DFT results

Formula  Space group  Case  Functional  Result
strontium titanium vanadium nitride (Sr2TiVN4)  P4/nmm, No. 129  (001) surface plane  DFT-r2SCAN  surface energy 0.71 J/m²
IORb3  Pm-3m, No. 221  -  DFT-r2SCAN  bulk modulus 19 GPa